Computed values

SnGe2C in P3m1, #156
functional: vdW-DF
formation enthalpy: 0.5 eV/atom

TaZrTe4 in P2/m, #10
functional: SevenNet-0 (machine-learned potential)
remark: doubtful: it includes the strain energy of another functional's geometry
formation enthalpy: -0.6 eV/atom

Sr5Re5Si6 in Cm, #8
functional: DFT-r2SCAN
remark: doubtful: it includes the strain energy of another functional's geometry
formation enthalpy: 0.1 eV/atom

rock-salt InSb in Fm-3m
functional: PET-MAD-S 1.6 (machine-learned potential)
formation enthalpy: 0.0 eV/atom
observed: InSb (cubic, F-43m): formation enthalpy = -30.5 kJ/mol, or -0.158 eV/atom (298 K)